DFT results

When a Zn atom (bonded to 4 O; 1.85 Å from the defect) at an O vacancy (charge 0; the missing O was bonded to 1 In, 1 Ga and 1 Zn; nearest metals Ga at 1.6 Å, In at 1.8 Å, Zn at 1.9 Å, Zn at 3.1 Å and Zn at 3.1 Å) in amorphous InGaZnO4 of low density (5.53 g/cm³) is calculated with DFT-r2SCAN (remark: such values missed their lab check; a learned potential made the glass; includes a lasting rearrangement of the glass), the quadrupole coupling C_Q of ⁶⁷Zn is -11.6 MHz and the field-gradient asymmetry η is 0.49.